With CCSD(T)//ωB97X-D3(BJ), we obtain for the gas-phase dissociative ionization e⁻ + GeH2(PMe3) → GeH2 + PMe3⁺ + 2 e⁻ (remark: not checked against measurements) a 0 K thermochemical threshold energy of 9.28 eV.

With HSE06 hybrid DFT, we obtain for oxygen vacancy with incorporated sulfur near the interface between amorphous HfO2 and the amorphous In3GaZn2O8 beneath it (d_int = 0.1 Å (in a-HfO2, from interface #1)) (remark: one site in one model) a total spin magnetisation in charge state +3 of 1 Bohr magnetons, a length of the shortest bond formed by the S atom, with O, charge state +3 of 1.587 angstrom, an IAO charge of the S atom, charge state +3 of 0.37 e and a Hirshfeld spin on the main spin-bearing atom, S, q = +3 of 0.57 Bohr magnetons.

Calculations on Mo impurity in TaC (Fm-3m) (element-rich limits at μ_i = μ_i(pure element) or where a vacancy formation energy reaches zero, other compounds neglected) with RPBE on r²SCAN geometries (remark: the same calculation in r2SCAN missed its lab check; this route is in doubt) yield an activation energy for Ta-vacancy-mediated diffusion at equilibrium under Ta-rich conditions, referenced to the most stable site of 7.21 eV and an equilibrium activation energy Q for diffusion via Ta vacancies in the C-rich limit, measured from its lowest-energy site of 6.80 eV.

Calculations on the aqueous cleavage of the Si-O bond of Si(CH3)3-OSiH3 (a cluster model of a low-k organosilicate) by HF2⁻ (3 further explicit waters, etchant at 1 mol/L, an alternative to the lowest path found, direct path with no adduct) with ωB97M-V/C-PCM//B3LYP-D4 (remark: this method missed its lab check) yield an effective activation Gibbs energy at 25 °C (maximum rise above the lowest preceding minimum, reactants included) of 97.9 kJ mol⁻¹.

Calculations on interstitial boron in anatase TiO2 (I4_1/amd) (in the lowest-lying minimum on its diffusion path) with DFT (PBEsol) (remark: not checked against measurements) yield a charge-state +3 relaxation volume, Fermi level pinned to the valence band edge of 9.3 Å3 and a relaxation volume at charge +3, Fermi level at the bottom of the conduction band of 5.7 Å3.

Calculations on RuCp2 adsorbed on bare β-Si3N4(0001) (coverage 0.67 × 10¹⁴ cm⁻², molecular state) with RPA+rSE@PBEsol//r²SCAN+rVV10 (remark: not checked against measurements; partly dissociated, with a bond stretched by over 18%; the surface is metastable, as it has a lower form) yield an energy of adsorption, negative when adsorption is favorable of -2.38 eV.

Calculations on the band of the antisymmetric C-H stretch of CH3 bonded to N (the lower in wavenumber of 2 such; 9 modes per cell) at the reacting site after the step O-H* + Hf(NMe2)4 → O-Hf(NMe2)3* + HNMe2 on Ge(100)-(2×1) with 0.5 ML OH and 0.5 ML H (one of each on every dimer, OH all on one side of the row) (1.3 nm² surface cell) with r²SCAN+rVV10 (remark: not checked against measurements; this method's intensities are noisy on Si and Ge, and weak ones by twofold or more; the product may have lower forms) yield an integrated IR absorption intensity per cell, polarised along the surface normal of 76 km/mol.

Calculations on (111)-oriented polar orthorhombic ZrO2 (space group Pca2_1) between short-circuited nitrogen-terminated MoN(0001) electrodes (t_FE = 6 cation layers, MoN (NiAs type) strained to the FE, abrupt interfaces, single domain, P referenced to Fm-3m fluorite) with PBEsol with a finer k-mesh on r²SCAN+rVV10 geometries (remark: the same calculation in r2SCAN+rVV10 missed its lab check; an electrode reconstructed; includes any change in the interface's bonding) yield a change in electron Schottky barrier height on polarization reversal (P away from minus toward the electrode) of 0.26 eV.

With r²SCAN+rVV10, we obtain for W grown pseudomorphically on Re(0001) a min(ε_1, ε_2) of the film vs its own bcc (110), tensile positive of -13.0 %, a maximum principal misfit strain against its own bcc (110) plane (positive in tension) of 6.6 % and a lattice mismatch strain of the film against fcc (111) at the same volume per atom (positive if the film is stretched) of -2.3 %.

Calculations on ZrNiBi (F-43m) with RPBE + Boltzmann transport with electron-phonon scattering (remark: the same calculation in r2SCAN missed its lab check) yield a ρ_ph(295 K) of 63.7 uOhm cm and an electron mean free path at 295 K, ρλ/ρ_ph of 2.19 nm.

With PBEsol + Landauer transport, we obtain for interstitial O at the asymmetric 52.2° grain boundary (3 -4 0)/(2 -11 10) (Σ75) in CsCl-type RuAl (site ranked 2 of 127 from the most stable by a learned potential, 0.75 solute atoms per nm²) (remark: the same calculation in r2SCAN missed its lab check on pure metals' clean boundaries; it moved off that site as it relaxed) a solute-induced increase in specific grain boundary resistance of 0.079 fΩ m², an areal resistance of 1.36 fΩ m², a mean electron reflectivity seen from the (3 -4 0) grain of 64.9 %, a mean electron reflectivity seen from the (2 -11 10) grain of 65.0 % and a ballistic Landauer conductance per unit area of 0.4782 ×10¹⁵ S/m².

Calculations on the gas-phase reaction Al(N(CH3)2)2(CH3) → Al(N(CH3)2)(CH3N)(CH3) + CH3 with optB88-vdW//PBE0-D3(BJ) (remark: not checked against measurements) yield a heat of reaction, ΔH, at 298 K of 344.7 kJ mol⁻¹.

Calculations on tetragonal P42/nmc HfO2 co-doped with La on 3.12% of cation sites and F on 1.56% of anion sites (cell and ions relaxed to zero stress, single Hf31LaO63F SQS cell) with HSE06 hybrid DFT (remark: the same calculation in r2SCAN+rVV10 missed its lab check; the tetragonal cell is distorted, and is tetragonal only on average) yield a one third of the trace of the static dielectric tensor at fixed strain of 34.4, a minimum principal value of the static relative permittivity tensor at fixed strain of 18.2, an intermediate principal static dielectric constant (strain-clamped) of 39.1 and a largest principal static dielectric constant at fixed strain of 45.7.

Calculations on nitrogen at the oxygen position adjacent to fluorine at the oxygen position in c-In2O3 (q = 0) with r2SCAN meta-GGA (remark: such values missed their lab check) yield an O 1s binding energy shift relative to defect-free bulk in the initial-state approximation (single atom 4.0 Å from the defect centre) of 0.23 eV and an O 1s binding energy shift relative to defect-free bulk in the initial-state approximation (single atom 4.3 Å from the defect centre) of -0.14 eV.

With transition-state theory on r²SCAN+rVV10, we obtain for the reaction CH3O3S* → CH3O2S* + O* at a full inhibitor layer of methanesulfonic acid (bound by MeSO3H → CH3SO3* + ½ H2; 6.1 per nm²) on bare tungsten(110) (surface cell area 1.48 nm²) (remark: this method missed its lab check on layers' densities and losses; faster ways of decomposing weren't searched; the products may lie far above their lowest places) a base-10 logarithm of the per-site net rate in s⁻¹ at 150 °C, assuming no competing reactions of -4.0, a base-10 logarithm of the per-site net rate in s⁻¹ at 250 °C, assuming no competing reactions of -0.7, a base-10 logarithm of the per-site net rate in s⁻¹ at 350 °C, assuming no competing reactions of 1.6 and a base-10 logarithm of the per-site net rate in s⁻¹ at 450 °C, assuming no competing reactions of 3.3.

With CCSD(T)//ωB97X-D3(BJ), we obtain for the ionizing electron collision that splits a free ICl molecule to give Cl + I⁺ + 2e (remark: not checked against measurements) a 0 K thermochemical threshold energy of 12.29 eV.